PBEsol predicts that a Cd<sub>Pd</sub> center in Y<sub>2</sub>CoPdC [P4/mmm] (1/6 substitution) has a density of states within about 0.4 eV of the Fermi level of 0.484 states/eV per atom.
PBEsol predicts that a Zr<sub>Nb</sub> center in NbMo<sub>7</sub> [R-3m] (1/4 substitution) has a substitution energy of 0.19 eV.